## LuMg(111) [Pm3̄m]/ZrCl₂(0001) [R3m]
r2SCAN+rVV10 with HSE06 band edges results
remark: this method failed a lab check: a barrier's change between two metals on one substrate
Schottky barrier to the conduction band: 0.44 eV
Schottky barrier to the valence band: 0.93 eV

## CoAl(110)/YF₃(111) stack
r2SCAN+rVV10 results
remark: this method failed a lab check: a work of adhesion's change between two substrates
reversible work per unit area to separate the interface into two free surfaces: 0.68 J/m2
effective work of adhesion min(W_sep, 2γ_metal): 0.68 J/m2
contact angle: 138 deg